## AlSb (F-43m), intrinsic-type stacking fault on the (111) plane
PBEsol on r2SCAN geometries results
electron potential energy discontinuity at the fault, positive if higher on the cation-face side: 0.008 eV

## adsorbate-free Al(111), reaction RuCp2 → Ru(C5H5)* + C5H5* (dissociative adsorption), surface supercell of 1.10 nm²
rev-vdW-DF2//r2SCAN+rVV10 results
remark: r2SCAN+rVV10 missed its lab check on barriers; a higher saddle may lie on the way
activation energy from the adsorbed state: 1.08 eV
saddle-point energy relative to the separated reactants: 0.55 eV
activation energy for the back reaction: 2.13 eV
overall energy barrier (largest rise from any state to a later one): 1.08 eV

## F at the Σ3 (112)[1-10] symmetric tilt grain boundary in bcc W, one solute atom per 0.74 nm²
RPBE results
remark: only its sign in r2SCAN was checked against measurements
change in Griffith work of interfacial separation per solute atom (Rice-Wang, negative if embrittling), solute kept at the site where cleavage finds it: -4.77 eV

## amorphous InGaZnO_x (In/Ga/Zn molar ratio 1/2/1), O atom (bonded to 4 In; 2.93 Å from the defect) at an O vacancy holding one H (charge -1; as H on metal; the missing O was bonded to 1 In, 2 Ga and 1 Zn; nearest metals Ga at 1.8 Å, In at 2.0 Å, In at 2.2 Å, Zn at 2.5 Å and In at 3.2 Å)
LAK on r2SCAN geometries results
remark: such values missed their lab check; a learned potential made the glass; the structure isn't a minimum in HSE06; metals trap two of the electrons, and in HSE06 such forms are almost never as stable as charge +1
¹⁷O quadrupole coupling constant (C_Q): 2.21 MHz

## AlH2F* → AlHF* + H* step on the Al-terminated γ-TiAl(110) slab
harmonic transition-state theory on rev-vdW-DF2 results
remark: this method missed its lab check on barriers; a bond is so stretched that an adsorbate may be little more than its pieces
log10 of the forward rate constant in s⁻¹ at 200 °C: 12.1
log10 of the forward rate constant in s⁻¹ at 300 °C: 12.3
log10 of the forward rate constant in s⁻¹ at 400 °C: 12.5

## InMe3 adsorbed on fluorinated α-Al2O3(0001), with 15.3 bridging F per nm², coverage 0.73 per nm², intact
RPA+rSE@PBEsol//r2SCAN+rVV10 results
remark: not checked against measurements
E_ads (negative for stable adsorption): -0.37 eV

## MeSH adsorbed on bare RuAl(110), molecular adsorption, coverage 1.00 nm⁻²
rev-vdW-DF2 results
remark: the same calculation in r2SCAN+rVV10 missed its lab check; at best metastable, as a reacted form is lower in r2SCAN+rVV10
E_ads (negative for stable adsorption): -1.54 eV

## β-Si3N4(0001) surface with 6.0 NH2 and 6.0 NH groups per nm², etch step (*N)2(*NH)Si(NH2) + H2O(g) → (*N)2Si(NH2)(OH)···*NH2 (H2O adding across the Si-N back bond (to *NH)), cell area 1.50 nm²
ωB97M-V//r2SCAN+rVV10 results
remark: r2SCAN+rVV10 missed its lab check on barriers
activation energy from the adsorbed state: 2.02 eV
transition-state energy vs. reactants at infinite separation: 1.63 eV
energy barrier for the back reaction: 0.58 eV

## AlN(0001) surface with 3/4 of the topmost Al atoms terminated by NH2 and the remaining 1/4 by NH3, surface Al atom (bonded to 3 N, and to Cl of the adsorbate; 2.0 Å below the adsorbate-free surface's top heavy atom) beside reacted SiCl4 (split into Cl3H2NSi (with NH2 from the slab, with no bond to the surface) and Cl (on Al)), at a coverage of 1.00/nm²
r2SCAN ΔSCF on r2SCAN+rVV10 geometries results
remark: its lab check passed, but had no case like this; the slab has an unscreened polarization field; the slab's own field lowers the top's lines by roughly 0.55 eV against the substrate's; other products may be lower
binding energy offset of the aluminum 2p3/2 photoemission peak from the substrate's own peak: 0.12 eV
initial-state part of BE(Al 2p3/2) − BE(substrate Al 2p3/2): 0.08 eV

## monoclinic P21/c HfO2 co-doped with Al (3.12%) and Nb (3.12%) on the cation sublattice, fully relaxed, single Hf30AlNbO64 SQS
DFT-HSE06 results
remark: not checked against measurements
computed bandgap (counting any defect levels): 4.61 eV

## isolated system of one neutral helium atom and one neutral nitrogen atom, lowest potential curve found, separated-atom asymptote set to zero
scalar-relativistic Hartree-Fock results
remark: not checked against measurements
V(r = 1.2 Å): 4.945 eV
V(r = 1.3 Å): 3.756 eV
V(r = 1.4 Å): 2.695 eV
V(r = 1.5 Å): 1.918 eV
V(r = 1.6 Å): 1.355 eV
V(r = 1.8 Å): 0.665 eV

## D0a NbPt3, b > c > a
r2SCAN + Boltzmann transport with electron-phonon scattering results
remark: this method missed its lab check
phonon-limited electrical resistivity along a at 295 K: 29.6 μΩ-cm
electrical resistivity due to phonon scattering at 295 K, current along b: 28.9 μΩ-cm
electrical resistivity due to phonon scattering at 295 K, current along c: 67.2 μΩ-cm
phonon-limited electrical resistivity at 295 K from the direction-averaged conductivity: 36.0 μΩ-cm
carrier mean free path of the electrons at 295 K, as the ρλ product over the electron-phonon resistivity: 4.10 nm

## Al–ligand bond cleavage in Al(N(CH3)3)* to give Al* + N(CH3)3* on Ir(111)
optB88-vdW//rev-vdW-DF2 results
remark: the same calculation in rev-vdW-DF2 missed its lab check
forward activation barrier from the adsorbed reactant: 1.30 eV

## SiI2 on the Si-terminated IrSi(011) surface (axes b < a < c)
RPBE//rev-vdW-DF2 results
remark: the same calculation in rev-vdW-DF2 missed its lab check
adsorption energy (negative values indicate binding): -2.35 eV
ΔEf (vs. HI(g), SiH4(g), H2(g)): -2.38 eV

## gas-phase dissociative ionization e⁻ + SiMe2(OSiMe3)2 → (CH3)3SiOSi(CH3)OSi(CH3)3 + CH3⁺ + 2 e⁻, parent molecule: octamethyltrisiloxane
ωB97M-V//ωB97X-D3(BJ) results
remark: not checked against measurements
thermodynamic threshold energy at 0 K: 13.90 eV

## gaseous AlMe(hfac), name: (hexafluoroacetylacetonato)(methyl)aluminium
PBE0-D3(BJ)//ωB97X-D3(BJ) results
remark: not checked against measurements
IP_vert: 7.45 eV
adiabatic ionization potential: 6.99 eV
VEA: 0.83 eV

## α-cristobalite SiO2(101) surface with 4.9 single silanols/nm², etch step (*O)2SiF2 + H2(g) → (*O)SiHF2 + *OH (H2 breaking the Si-O back bond; once the site has reacted with 1 HF), in-plane cell area of 1.63 nm²
r2SCAN+rVV10 results
change in zero-point energy from the adsorbed reactant to the transition state: 0.08 eV
ZPE correction to ETS (referenced to the separated reactants): 0.14 eV
change in zero-point energy upon adsorption, before reaction: 0.06 eV
ZPE correction to the reaction energy (separated reactants → product): 0.23 eV

## amorphous InGaZnO_x (In/Ga/Zn molar ratio 1/3/2), O atom (bonded to 3 Ga; 3.34 Å from the defect) at an O vacancy (charge +2; the missing O was bonded to 1 In, 1 Ga and 1 Zn; nearest metals Zn at 2.4 Å, In at 2.9 Å, Ga at 3.2 Å, Ga at 3.3 Å and Ga at 3.4 Å)
HSE06 on r2SCAN geometries results
remark: such values missed their lab check; a learned potential made the glass
¹⁷O quadrupole coupling constant (C_Q): 5.81 MHz

## amorphous InGaZnO_x (In/Ga/Zn molar ratio 1/1/2), metal atom (of those within 4 Å) whose 1s level changes most at an O vacancy (charge +2)
r2SCAN ΔSCF results
remark: not checked against measurements; a learned potential made the glass; without the cell's charged background, about 0.2 eV higher per unit of positive charge; some sites aren't minima in HSE06; most sites include a lasting rearrangement of the glass
mean shift in Ga 2p core-electron binding energy (ΔCEBE) across 4 sites where the atom is gallium, measured from that element's average in the defect-free film: 0.51 eV
minimum Ga 2p core-level binding-energy shift over 4 Ga sites (relative to the Ga mean in the defect-free film): 0.26 eV
highest gallium 2p binding-energy shift among the 4 sites occupied by gallium, with that element's mean in the defect-free film taken as zero: 1.03 eV

## amorphous In-Ga oxide (In:Ga = 1:2), In atom (bonded to 5 O; to 6 O without the defect; 3.72 Å from the defect) at an O vacancy (charge +2; the missing O was bonded to 4 In; nearest metals In at 2.0 Å, In at 2.2 Å, In at 2.5 Å, Ga at 3.2 Å and In at 3.5 Å)
DFT-r2SCAN results
remark: such values missed their lab check, which had only other elements; a learned potential made the glass; includes a lasting rearrangement of the glass
nuclear quadrupole interaction constant C_Q(¹¹⁵In): -411 MHz
quadrupolar asymmetry parameter ηQ: 0.42

## C (Fd-3m), pure shear stress on the (110) plane in the [1-10] direction
DFT-r2SCAN results
smallest carbon–carbon separation at maximum stress between atoms that were neighbours at zero strain: 1.52 angstrom
length of the longest original C–C bond at the stress maximum: 1.68 angstrom

## Si(100)-(2×1):F with one F per dimer atom, etch step (*Si)SiF3 + H2O(g) → *SiH + SiF3(OH)(g) (H2O breaking the last Si-Si back bond; once the site has reacted with 2 F2), in-plane cell area of 1.18 nm²
HSE06-D3(BJ)//r2SCAN+rVV10 with a CCSD(T) cluster correction results
remark: not checked against measurements; may include the relief of strain in an etched pit
reaction energy from separated reactants to separated products: -1.33 eV
energy of reaction from infinitely separated reactants to surface-bound products prior to desorption: -1.78 eV
desorption energy E_des of the volatile product: 0.45 eV

## 3C-SiC (F-43m), Si-site Fe (Fe_Si), defect charge -1, spin moment 5 μB, concentration 1·10²⁰ cm⁻³, neglecting scattering by free electrons and holes
HSE06 (partly with r2SCAN force constants) + T-matrix and Boltzmann transport results
remark: the same calculation in r2SCAN missed its lab check on dopants that give free carriers; the defect's scattering is probably a little low; leaves out scattering by the defect's spin or reorientation; may not be converged in the phonon mesh
decrease in the lattice contribution to the thermal conductivity at 300 K: 50 %
extra thermal resistivity at T = 300 K: 1.8 m K/kW

## p(2×2) asymmetric-dimer reconstruction of clean Ge(100), surface Ge atom (bonded to 4 Ge, and to Hf of the adsorbate; 1.7 Å below the adsorbate-free surface's top heavy atom) beside the adsorbed product of the step HfCl4 → HfCl3* + Cl*, at a coverage of 0.78/nm²
r2SCAN on r2SCAN+rVV10 geometries results
remark: the product may have lower forms
ground-state Bader charge of Ge: -0.29 e
Ge Bader charge (core-hole state, incl. hole charge): -0.57 e

## adsorbate-free Si(001)-(2×1), reaction C2H4(g) → C2H4* (addition to dangling bonds; one C atom bonds to each site) at neighbouring atoms of two dimers in one row (bare Ge and bare Ge), surface supercell of 2.36 nm²
RPBE//r2SCAN+rVV10 results
remark: not checked against measurements; a state with two lone dangling bonds may have a lower, spin-polarized form
reaction energy relative to the separated reactants: -0.42 eV

## extra copper atom in amorphous SiO2 with an OH content of one group per six Si atoms, charge state 0, averaged over cells
r2SCAN+rVV10 on r2SCAN geometries results
remark: not checked against measurements; the glass is a bond-switching model; a lower path may be missing
energy barrier to migrate 10 Å from the most stable site: 1.69 eV

## a Si dangling bond (backed by three Si) near the interface of HfO2 on Si(001), 0.6 Å into the Si from interface 1, the upper (001) face of Si against HfO2
DFT-r2SCAN results
remark: one site in one model; one charge is only metastable; a nearby site is lower; a lower state of another sort isn't counted; the same calculation in HSE06 failed its lab check
thermodynamic transition level ε(+1/0) relative to the Si valence band maximum: -0.20 eV

## Si2H6 adsorbed on Si-terminated TiSi2(111) (Strukturbericht C54)
rev-vdW-DF2 results
remark: this method missed its lab check on binding energies; some starts fell apart, so it may be short-lived
harmonic ΔG_ads at 200 °C, 10 Pa: 0.57 eV
harmonic ΔG_ads at 300 °C, 10 Pa: 0.81 eV
harmonic ΔG_ads at 400 °C, 10 Pa: 1.05 eV

## gas-phase dissociative electron attachment e⁻ + RhCp(C4H6) → RhCp⁻ + 1,3-C4H6, ligand: butadiene
B2GP-PLYP-D3(BJ)//ωB97X-D3(BJ) results
remark: not checked against measurements
thermodynamic threshold energy at 0 K: 3.14 eV

## gas-phase dissociative electron attachment e⁻ + Si(allyl)F3 → SiF3 + allyl⁻
B2GP-PLYP-D3(BJ)//ωB97X-D3(BJ) results
remark: not checked against measurements
thermodynamic threshold energy at 0 K: 3.10 eV

## hydrogenated amorphous silicon, with 10% H (modelled as H12Si108), one Ne atom
r2SCAN on r2SCAN+rVV10 geometries results
remark: not checked against measurements; a learned potential made the glass
solution energy at the most stable site (relative to the free gas, negative if bound, median of 5 cells): 0.04 eV

## Ba-substituted Pbca HfO2 (antipolar orthorhombic), Ba/(all cations) = 3.12%, compensating O vacancy site fraction = 1.56%, εxx = εyy = -1% referred to the polar phase's (111) plane, this phase's own lowest-energy orientation, one SQS realization, Hf31BaO63
DFT-PBEsol results
remark: not checked against measurements
shortest axis of the pseudocubic unit cell: 4.988 angstrom
intermediate edge length of the pseudocubic cell: 5.062 angstrom
max(apc, bpc, cpc): 5.224 angstrom